## monoclinic TiMg₈Si₃S₁₆ [Pm]
PBEsol+DMFT results
calculated band gap: 2.5 eV